## monoclinic (P21/c) ZrO2 with Sr on 6.25% of the cation sites and W on 6.25% of the cation sites, stress-free, one quasi-random Zr28Sr2W2O64 cell
HSE results
remark: not checked against measurements
pseudocubic short-axis length: 5.175 Å
intermediate axis length of the pseudocubic unit cell: 5.210 Å
largest pseudocubic lattice parameter: 5.356 Å

## the aqueous cleavage of the Si-N bond of Si(NH2)3-NH2 (a cluster model of silicon nitride) by water (helped by H3PO4), 3 further explicit waters, etchant at 1 mol/L, associative path
ωB97M-V/SMD//B3LYP-D4 results
remark: this method missed its lab check
electronic energy of the third transition state (hydrogen transfer) with respect to the separated reactants: -134.7 kJ mol⁻¹
electronic energy of the fourth intermediate (an adduct) with respect to the isolated reactants: -157.2 kJ mol⁻¹
TS4 electronic energy relative to infinitely separated reactants (Si-N bond scission): -98.8 kJ mol⁻¹

## GaN, defect pair of a fluorine substitutional on nitrogen and a magnesium substitutional on gallium (F_N–Mg_Ga), charge 0, spin 1/2, about C1 symmetry, nucleus: Mg with 1 F at 1.99 Å and 3 N at 2.01 to 2.02 Å, part of the defect, 3.32 Å from the atom with the most spin
PBEsol on HSE06 geometries results
remark: this charge is never the stable one
²⁵Mg NQCC: 15.0 MHz
atomic spin population (Voronoi partitioning): 0.028 electrons

## hydroxylated α-cristobalite SiO₂(101) (single silanols, 4.9 OH/nm²), band of the O-H stretch of weakly hydrogen-bonded OH bonded to Si (the lower in wavenumber of 2 such; 4 modes per cell) at the reacting site before the step O-H* + RuCpEt(CO)2 → O-Ru(C5H5)(CO)2* + C2H6, in-plane cell area of 1.6 nm²
GGA-PBEsol results
remark: not checked against measurements; rough, from few k-points
infrared band strength per cell, summed over the two in-plane axes: 2100 km/mol

## Zn₂SnO₄ (P₄₁₂₂) with Ge replacing 25% of the Sn atoms, i.e. 3.1×10²¹ Ge atoms per cm³, periodic dopants in charge state q = 0, undoped lattice parameters from r2SCAN, w/o SOC
LAK on r²SCAN geometries results
remark: not checked against measurements; other states lie between the host-like edges
calculated minimum filled-to-empty band gap E_gap of the doped material across the Brillouin-zone sampling points: 2.143 eV

## hexagonal BN, defect pair of a boron-on-nitrogen antisite and a boron-on-nitrogen antisite (B_N–B_N), at the measured lattice, charge +1, spin 1/2, about Cs symmetry, nucleus: N with 3 B at 1.40 to 1.42 Å, 2.51 Å from the atom with the most spin
r²SCAN on HSE06 geometries results
¹⁴N nuclear quadrupole coupling constant: 1.55 MHz
atomic spin population (Voronoi partitioning): 0.089 electrons

## ring adsorbate cyclo[CH₂CH₂CH₂CH₂CH] on η2-CuAl(001) (Al/Cu-terminated, b < c < a)
RPBE//rev-vdW-DF2 results
remark: the same calculation in rev-vdW-DF2 missed its lab check
E_f (vs. CH₄(g), H₂(g)): 4.59 eV

## Si(111), with one H on each top Si atom, then modified (added H: 10.4 per nm²), recoil ejection of H from the surface, kick along the outward normal to the H atom, which has 1 H-Si bond to the surface and is outermost, 1.15 nm² cell at 0 K, one trajectory after a recoil of 3.809 eV
r²SCAN molecular dynamics results
out-of-plane kinetic energy of the hydrogen atom at 2.11 fs: 2.64 eV
out-of-plane kinetic energy of the hydrogen atom at 4.92 fs: 1.17 eV
out-of-plane kinetic energy of the hydrogen atom at 9.26 fs: 0.51 eV
out-of-plane kinetic energy of the hydrogen atom at 14.45 fs: 0.27 eV

## bilayer of WSiGeN4 (N-Si-N-W-N-Ge-N from the bottom) on WSiGeN4 (N-Ge-N-W-N-Si-N from the bottom) with its upper layer shifted 1/6 of the cell's long diagonal from AbBcBbA AcCbCcA stacking, sites lettered from the bottom, anions in capitals, AbBcBbA BaAcAaB is at 1/3
r²SCAN+rVV10 results
remark: not checked against measurements
total energy minus that of the AbBcBbA BaAcAaB stacking: 62.05 meV per unit cell
perpendicular distance between facing atomic planes of neighbouring layers: 3.218 Å

## amorphous In-Zn oxide (In:Zn = 1:3), Zn atom (bonded to 5 O; 3.39 Å from the defect) at an O vacancy holding one H (charge +1; as H on metal; the missing O was bonded to 1 In and 3 Zn; nearest metals Zn at 1.8 Å, In at 2.1 Å, Zn at 2.5 Å, Zn at 2.6 Å and Zn at 2.9 Å)
r²SCAN results
remark: such values missed their lab check; a learned potential made the glass; the sign means little, as η is near 1
C_Q(⁶⁷Zn): -20.1 MHz
electric field gradient asymmetry parameter: 0.94

## amorphous SiC:H with a hydrogen content of 42 at.% (simulation cell Si₄₀C₄₄H₆₀), reaction Si-CH3 + HBr → Si-Br + CH4 of one molecule with one Si-CH3 bond, at one 1.89 Å Si–C bond chosen for a low-energy product, with the attacked Si bonded to 4 C and the leaving C bonded to 3 H and 1 Si at 104°, 109° and 122° to the bond
r²SCAN+rVV10 results
remark: not checked against measurements; the glass is a bond-switching model
pre-reaction complex (PRC) formation energy from the free gas molecule and the empty glass host: -0.30 eV

## amorphous InGaZnO₄ with a low mass density of 4.75 g cm⁻³, metal with a share of the trapped electrons at interstitial H (charge -1; with two electrons trapped on metals)
HSE06 ΔSCF on r²SCAN geometries results
remark: not checked against measurements; a learned potential made the glass; some sites may ionize in a larger cell; some sites aren't minima in HSE06; most sites include a lasting rearrangement of the glass; most sites are probably less stable than at charge +1
intersite spread in the chemical shift of the Ga 2p photoelectron binding energy (1σ, restricted to the 6 sites where that atom is Ga): 0.25 eV

## V on Ti's site in amorphous Ti35Al15N50, mean over sites
PBEsol on r²SCAN geometries results
remark: not checked against measurements; a learned potential made the glass; sites were chosen for an easy hop of the host's atom
vacancy-mediated migration barrier into an adjacent Ti vacancy: 1.03 eV

## CH₃OH* dissociation into CH₃* and OH* on Ru(0001) with 5.9 preadsorbed CO per nm², in-plane cell area 1.02 nm²
optB88-vdW//rev-vdW-DF2 results
remark: not checked against measurements
reaction energy at infinite separation of the adsorbed species: -0.61 eV

## amorphous Ga-Zn oxide (Ga:Zn = 1:1), Zn atom (bonded to 4 O; 3.82 Å from the defect) at an O vacancy holding one H (charge -1; as H on metal; the missing O was bonded to 2 Ga and 1 Zn; nearest metals Zn at 1.7 Å, Ga at 1.7 Å, Ga at 2.1 Å, Zn at 3.4 Å and Ga at 3.5 Å)
HSE06 on r²SCAN geometries results
remark: such values missed their lab check; a learned potential made the glass; metals trap two of the electrons
C_Q(⁶⁷Zn): 27.3 MHz

## the reaction SiCl* + H* → HCl* + Si* on Rh(211)
harmonic transition-state theory on optB88-vdW//rev-vdW-DF2 results
remark: the same calculation in rev-vdW-DF2 missed its lab check on barriers; a lower path, on which other bonds change too, may exist; the path's real top is probably higher; probably too high; only an estimate, as no saddle converged; a reactant or product has no intact minimum
log10 of the forward rate coefficient in s⁻¹ per surface site at 200 °C, for unit coverages of the reactants: -14.9
log10 of the forward rate coefficient in s⁻¹ per surface site at 300 °C, for unit coverages of the reactants: -9.7
log10 of the forward rate coefficient in s⁻¹ per surface site at 400 °C, for unit coverages of the reactants: -6.0

## ligand substitution in water ([Au(C₃H₃O₄)(OH)(H₂O)₂]⁺ + C₃H₂O₄²⁻ ⇄ [Au(C₃H₂O₄)₂]⁻ + 3 H₂O), ligand, in any protonation state: malonate
ωB97M-V/SMD//B3LYP-D4 with 12 explicit outer waters plus a DLPNO-CCSD(T) correction found without them results
remark: the same calculation in ωB97M-V/SMD missed its lab check; the method's mean absolute error on like measurements is 2.3 log units
log stability constant (log₁₀ K) at 25 °C: 10.1

## m-ZrO₂, defect pair of a carbon substitutional on oxygen and a germanium substitutional on zirconium (C_O–Ge_Zr), q = -1, S = 1/2, 4-fold coordinated O site with a mean Zr–O distance of 2.21 Å, approximate C1 symmetry
PBEsol on HSE06 geometries results
remark: this charge is never the stable one
total spin population on the C atoms: 0.67 electrons
total spin population on the Ge atoms: 0.00 electrons
total spin population on the O atoms: 0.22 electrons
total spin population on the Zr atoms: 0.11 electrons

## near-surface O diffusion into the Al-terminated Al₃Ta(110) slab, weakest-bound of 3 O adatoms per supercell (4.3 atoms/nm²), from its preferred subsurface site in the top 2.15 Å to its preferred site 2.15 to 5 Å below the surface, others still adsorbed
rev-vdW-DF2 results
remark: not checked against measurements; not the effective barrier, as the route passes a lower minimum that would trap the atom
E_TS − E_IS without zero-point energy: 1.08 eV

## rhombohedral LiTaO₃ [R3c, No. 161], cleavage along the (112̄0) plane, LiNbO₃-type, corrugated cut, interdigitation depth 0.72 Å, O outermost on each side
r²SCAN results
remark: on a k-mesh that may miss the band edges
calculated band-gap energy at an unrelaxed cleavage opening of 1.4 Å: 2.38 eV
calculated band-gap energy at an unrelaxed cleavage opening of 1.9 Å: 2.38 eV
calculated band-gap energy at an unrelaxed cleavage opening of 2.6 Å: 2.23 eV
calculated band-gap energy at an unrelaxed cleavage opening of 3.6 Å: 2.15 eV

## wurtzite AlN [P63mc], Sb on N's site, charge -1, spin 1/2, about Cs symmetry, nucleus: Sb with 4 Al at 2.36 to 2.41 Å, part of the defect, 2.41 Å from the atom with the most spin
r²SCAN on HSE06 geometries results
remark: the sign means little, as η is near 1
¹²¹Sb quadrupolar coupling constant C_Q: -63.5 MHz

## amorphous mixed oxide of indium, gallium and zinc in the atomic proportions 5:1:3, Zn atom (neighbours O at 1.95, 1.95, 1.97 and 2.09 Å; nearest metal In at 2.85 Å; 2.23 Å from the defect) at an O vacancy (charge +2; the missing O was bonded to 2 In and 2 Zn; nearest metals In at 2.1 Å, Zn at 2.2 Å, In at 2.6 Å, Zn at 2.8 Å and In at 3.4 Å)
r²SCAN ΔSCF results
remark: not checked against measurements; a learned potential made the glass; without the cell's charged background, about 0.2 eV higher per unit of positive charge
Zn 2p XPS binding energy shift vs. the mean over Zn atoms in the defect-free film: 0.53 eV

## orthorhombic HfO₂ [Pca2₁, No. 29], (1 0 0) slab, polar orthorhombic structure, axes b < c < a, 15.7 Å slab, relaxed in the 1×1 cell, cut between atomic planes 0.17 Å apart, with O outermost on both sides, for the Hf atom 0.94 Å below the outermost atom
r²SCAN results
remark: may depend on the slab's thickness; not fully relaxed
outward displacement from the ideal bulk position: -0.03 Å
in-plane displacement from the bulk position: 0.04 Å
Bader effective charge Q: 2.58 e
shortest hafnium-oxygen distance: 1.968 Å

## MgO, hafnium substitutional on magnesium (Hf_Mg), total magnetization (μB): 0 for q = +2, 1 for q = +1
DD-r²SCAN results
remark: such values missed their lab check
emission linewidth at 0 K for hole capture by the +1 charge state: 0.78 eV

## Hhfac adsorbed on Ir(100), Hhfac: hexafluoroacetylacetone (enol)
rev-vdW-DF2 results
ΔZPE of adsorption: -0.03 eV
adsorbate net charge from Bader charge analysis: -0.76 e
adsorption-induced work function change at a coverage of one adsorbate per 1.86 nm²: 0.04 eV
highest harmonic wavenumber of the adsorbate: 3088 cm-1

## amorphous mixed oxide of indium, gallium and zinc in the atomic proportions 5:1:6, O atom (bonded to 1 In and 3 Zn; 3.78 Å from the defect) at an O vacancy holding one H (charge +1; as H on metal; the missing O was bonded to 2 In and 2 Zn; nearest metals Zn at 1.7 Å, In at 2.0 Å, In at 2.6 Å, Zn at 2.8 Å and Zn at 3.0 Å)
r²SCAN results
remark: not checked against measurements; a learned potential made the glass; without the cell's charged background, about 0.2 eV higher per unit of positive charge; with the core hole its sign may differ
initial-state chemical shift of the O 1s binding energy from its mean in the defect-free film: 0.38 eV
initial-state chemical shift of the O 1s XPS binding energy from the same atom's defect-free value: 0.20 eV

## zircon-type HfSiO₄, rhenium substitutional on hafnium (Re_Hf), using elemental reference phases for the atomic chemical potentials
HSE results
remark: a hybrid suits this metal reservoir poorly; not checked against measurements
formation energy (charge -1, Fermi level at VBM): 14.12 eV
formation energy (charge -2, Fermi level at VBM): 20.40 eV
formation energy (charge -3, Fermi level at VBM): 27.17 eV

## AlH(CH₃)₂* dissociation to Al(CH₃)₂* and H* on the Al/Ir-terminated IrAl(110) surface at a preadsorbed CH₂CHCH₂ coverage of 2.9 nm⁻², in-plane cell area 1.02 nm²
harmonic transition-state theory on RPBE//rev-vdW-DF2 results
remark: an earlier saddle may be higher
log10(k_f/s⁻¹) at 200 °C: -0.7
log10(k_f/s⁻¹) at 300 °C: 1.8
log10(k_f/s⁻¹) at 400 °C: 3.5
log10 of the site-normalized backward rate constant in s⁻¹ at unit coverages, 300 °C: 0.9
common logarithm of the reaction probability per surface collision from the gas phase at 300 °C, layer blocking not included: -2.3

## theta-Al₂O₃, defect pair of a fluorine substitutional on oxygen and a hafnium substitutional on aluminum (F_O–Hf_Al), charge -1, spin 1/2, on the O site with 3 Al at a mean 1.83 Å and the Al site with 6 O at a mean 1.93 Å, about C1 symmetry, nucleus: O with 3 Al at 1.74 to 1.87 Å, 3.46 Å from the atom with the most spin
HSE results
isotropic hyperfine interaction with the oxygen-17 nucleus: -23.7 MHz
A_dip(¹⁷O) (A∥ = A_iso + 2A_dip): -2.36 MHz
¹⁷O C_Q: 4.07 MHz
asymmetry parameter η: 0.32
atomic spin population (Voronoi partitioning): 0.019 electrons
s-orbital spin population in the atom's PAW sphere: 0.003 electrons

## adatom-bearing W(110), surface area of 1.77 nm² per cell
r²SCAN+rVV10 results
electronic work function: 4.59 eV

## trigonal Ni₂Al₃ [P3̄m1, No. 164], solute Hf atoms, Δμ_i ≤ 0 and vacancy E_f ≥ 0 as the only bounds on the rich limits, no limits from other compounds
r²SCAN results
remark: this method missed its lab check; may not be converged with the cell's size; this route is in doubt
activation energy for Ni-vacancy-mediated diffusion at equilibrium under Ni-rich conditions, referenced to the most stable site: 6.91 eV
equilibrium activation energy for diffusion by the Ni vacancy mechanism, relative to its most stable site (Al-rich limit): 2.65 eV

## alpha-quartz GeO₂, magnesium substitutional on germanium (Mg_Ge), charge +2, spin 2, about C1 symmetry, nucleus: Ge with 4 O at 1.72 to 1.82 Å, 3.42 Å from the atom with the most spin
HSE results
remark: a lower, rearranged state exists; the ground state is unsure
⁷³Ge NQCC (eQV_zz/h): -41.7 MHz
asymmetry parameter η: 0.19
atomic spin population (Voronoi partitioning): -0.011 electrons
s-orbital spin population in the atom's PAW sphere: -0.006 electrons
atomic p spin population ρ_p (PAW sphere): -0.014 electrons
N_d↑ − N_d↓ in the atom's PAW sphere: 0.003 electrons